Simulation summary

* orthorhombic BaH$_2$, (100) slab, 9.9 Å film: WC (remark: doubtful: it includes the strain energy of another functional's geometry) surface energy 0.42 J m⁻²
* cuprite (Cu$_2$O), (111) slab, 9.8 Å film: DFT (PBEsol) surface energy 0.92 J m⁻²
* AlZr (No. 187), (11$\bar{2}$0) slab, 6.1 Å film: vdW-DF (remark: doubtful: it includes the strain energy of another functional's geometry) surface energy 1.25 J m⁻²
* Rb$_4$PCl (No. 31), (100) slab, 10.7 Å film: DFT (PBE) (remark: doubtful: it includes the strain energy of another functional's geometry) surface energy 0.24 J m⁻²
* L11 NiCu, (11$\bar{2}$0) slab, 6.3 Å film: MEAM (force field) surface energy 1.66 J m⁻²
* ordered Hf$_{0.5}$Ti$_{0.5}$Si$_2$ (No. 22), (110) slab, 4.3 Å film: DFT (PBE) surface energy 1.84 J m⁻²
* Cu$_3$Sn (No. 194), (0001) slab, 6.3 Å film: PET-MAD-S 1.6 (machine-learned potential) surface energy 1.07 J m⁻²
* PtPdSi2 (Pmc21), (010) surface, 17.8 Å film: MACE-MPA-0 (machine-learned potential) surface energy 1.75 J m⁻²
* CoWP (No. 62), (010) slab, 7.5 Å film: DFT (PBEsol) (remark: doubtful: it includes the strain energy of another functional's geometry) surface energy 2.87 J m⁻²
* ordered Hf$_{0.5}$Ti$_{0.5}$N (No. 123), (110) slab, 6.6 Å film: DFT (PBE) (remark: doubtful: it includes the strain energy of another functional's geometry) surface energy 1.36 J m⁻²
* YNi$_2$Si$_2$ (No. 139), (100) slab, 4.0 Å film: PW91 (remark: doubtful: it includes the strain energy of another functional's geometry) surface energy 1.71 J m⁻²
* RbCl (No. 221), (110) slab, 8.2 Å film: PBEsol+D3 surface energy 0.39 J m⁻²